First-principles data

When a Sn substitutional on P (Sn_P) in 3C-gallium monophosphide (charge +1, spin 1, about C3v symmetry, nucleus: P with 4 Ga at 2.34 to 2.36 Å, 3.9 Å from the atom with the most spin, mean of 3 alike) is calculated with DD-PBE0 on HSE06 geometries (remark: the ground state is unsure; the isotropic part lacks core polarization), the isotropic hfcc a(³¹P) is 3.09 MHz and the anisotropic part of the ³¹P hyperfine tensor, (A∥ − a_iso)/2 is 3.60 MHz.
We ran PBEsol on HSE06 geometries on a Si substitutional on In adjacent to a P monovacancy (Si_In–V_P) in zinc-blende indium monophosphide (charge +1, spin 1/2, about Cs symmetry, nucleus: P with 4 In at 2.54 to 2.59 Å, 6.62 Å from the atom with the most spin, mean of 2 alike) (remark: the isotropic part lacks core polarization; in a test radical the isotropic part was over 25% off the all-electron value) and found that its isotropic hfcc a(³¹P) is 53.2 MHz and its anisotropic part of the ³¹P hyperfine tensor, (A∥ − a_iso)/2 is 5.43 MHz.